DFT results

When Hf(Al) in 3C-aluminum nitride (x_Hf = 6.25%) is calculated with HSE06 (remark: doubtful), the total spin magnetic moment of the cell is 0.000 μ_B and the maximum local spin moment is 0.000 μ_B. We ran rev-vdW-DF2 on a sheet of monoclinic Hf3TaSe4Te4 [Cm] (2 monolayers) and found that its electronic density of states near the Fermi level (within about 0.2 eV) is 0.389 states/eV per atom. When monoclinic Fe5Co7Pt2 [C2/m] is calculated with r2SCAN, the electronic density of states near the Fermi level (within about 0.4 eV) is 0.579 states/eV per atom, the spin polarization around the Fermi energy is -54.68 % and the maximum local spin moment is 3.086 μ_B. We ran LDA on the chalcopyrite lithium aluminum telluride (110) surface (15.7 Å thick) and found that its ionization potential is 5.88 eV.